Computed values

Compound & Method & Maximum Ti–I bond distance in the adsorbate [Å] \\
\hline
Ti(CH3CH(CH2)CH3)I3 adsorbed on Al-terminated Al3Ti(110) & rev-vdW-DF2 & 2.95 \\